First-principles data

Crystal  Space group  System  Theory  Remark  Formation energy with Fermi level in mid gap [eV]
Y2Mo4O15  P2_1/c  Mo-on-Y antisite defect, optimal growth conditions for forming the defect  r2SCAN with HSE06 band edges  further charges may be stable  1.06
BaAu2SnS4  C222_1  H interstitial, optimal growth conditions for forming the defect  r2SCAN+rVV10 with HSE06 band edges  -  1.69
ordered Ba1.5Ca0.5Si  Ibam  Fe-on-Ca substitution, optimal growth conditions for forming the defect  r2SCAN with HSE06 band edges  further charges may be stable  2.17
ordered K1.25Na0.75MoO4  P1  O self-interstitial, optimal growth conditions for forming the defect  r2SCAN with HSE06 band edges  -  1.94
Ba2LaAg5S6  C2/m  Eu-on-La substitution, optimal growth conditions for forming the defect  r2SCAN with HSE06 band edges  -  -0.14
Nb2S9  P-1  Cl-on-S substitution, 2i site at (0.4, 0.09, 0.21), under the growth conditions most favorable for the defect  r2SCAN+rVV10 with HSE06 band edges  -  0.18
Mg2TaN3  C2/m  H interstitial, optimal growth conditions for forming the defect  r2SCAN with HSE06 band edges  -  0.87
SrSi7N10  Pc  Sr vacancy, optimal growth conditions for forming the defect  r2SCAN with HSE06 band edges  -  2.55
NaLaGa4S8  Fddd  Si on Ga's site, site 32h at 0.12 0.26 0.75, in the growth that favours it most  r2SCAN with HSE06 band edges  further charges may be stable  0.00
ordered MgTe0.25Se0.75  R3m  Te vacancy, optimal growth conditions for forming the defect  r2SCAN+rVV10 with HSE06 band edges  -  1.16
ordered Mg0.5Zn0.5Te0.5Se0.5  R3m  Pm-on-Zn substitution, optimal growth conditions for forming the defect  r2SCAN+rVV10 with HSE06 band edges  further charges may be stable  1.90
wurtzite-derived MgGeN2  -  Al-on-Mg substitution, optimal growth conditions for forming the defect  r2SCAN with HSE06 band edges  -  0.48
wolframite-type InVO4  P2/c  O self-interstitial, optimal growth conditions for forming the defect  r2SCAN with HSE06 band edges  -  3.22
LT-TiPtGe  -  In-on-Ge substitution, optimal growth conditions for forming the defect  r2SCAN with HSE06 band edges  -  0.01
Ba2CaPd3O6  Fmmm  Ca-on-Ba antisite defect, 8f position, fractional coordinates 0.25, 0.25, 0.25, synthesis conditions most favouring the defect  r2SCAN with HSE06 band edges  further charges may be stable  1.01
2H delafossite AgAlO2  -  Cl-on-O substitution, in equilibrium with the competing phases the host would decompose into  r2SCAN with HSE06 band edges  further charges may be stable  3.72
hexagonal antiperovskite Ba3SbN  -  Sb self-interstitial, optimal growth conditions for forming the defect  r2SCAN+rVV10 with HSE06 band edges  -  3.18
Rb2Bi2(SeO3)3F2  Cm  O on F's site, in the growth that favours it most  r2SCAN with HSE06 band edges  further charges may be stable  -0.06
AlVO4  C2/m  V vacancy, in the growth that favours it most  r2SCAN with HSE06 band edges  -  6.10
NdSF  P4/nmm  S self-interstitial, optimal growth conditions for forming the defect  r2SCAN with HSE06 band edges  -  3.15
CsK2Ho(PO4)2  P-3m1  K-on-Cs antisite defect, optimal growth conditions for forming the defect  r2SCAN with HSE06 band edges  -  0.35
C20H10BF2N3S4  P-1  N vacancy, chemical potentials from equilibrium with the compound's decomposition products, position 2i, (x, y, z) = (0.26, 0.86, 0.28)  r2SCAN+rVV10 with HSE06 band edges  -  1.82
SrC2O2N2  R3c  La-on-Sr substitution, in equilibrium with the competing phases the host would decompose into  r2SCAN with HSE06 band edges  further charges may be stable  0.32
Cd4ZnTe5  R3m  Al on Zn's site, in the growth that favours it most  r2SCAN+rVV10 with HSE06 band edges  -  -0.02
BeAl2SiN4  I-42m  Be on Al's site, in the growth that favours it most  r2SCAN with HSE06 band edges  further charges may be stable  1.16
rutile MgF2  P42/mnm  interstitial Mg, in the growth that favours it most  r2SCAN with HSE06 band edges  further charges may be stable  -1.18
ordered In0.25Al0.75As  P-43m  In-on-Al antisite defect, optimal growth conditions for forming the defect  r2SCAN with HSE06 band edges  -  0.03
Sr3WN4  Pmn2_1  Sr vacancy, 2a site at x = 0, y = 0.14, z = 0, growth conditions giving the lowest defect formation energy  r2SCAN with HSE06 band edges  -  3.17
Na5Pr4Si4O16F  I-4  Zr-on-Pr substitution, optimal growth conditions for forming the defect  r2SCAN with HSE06 band edges  further charges may be stable  -0.28
Ge2SiO6  C2/c  H interstitial, optimal growth conditions for forming the defect  r2SCAN with HSE06 band edges  -  0.66
NaZnP  P4/nmm  interstitial P, in the growth that favours it most  r2SCAN with HSE06 band edges  -  2.35
Mg2ZnTe3  Cc  Mg-on-Zn antisite defect, optimal growth conditions for forming the defect  r2SCAN+rVV10 with HSE06 band edges  -  -0.03